Formula, Symmetry, Functional, Electronic DOS g(E_F) [per eV per atom]
titanium tungsten aluminum carbide Ti₂W₄Al₂C₅, P6̄m2, r²SCAN, 0.16
lanthanum nickel silicide LaNiSi, P4/nmm, r²SCAN, 0.66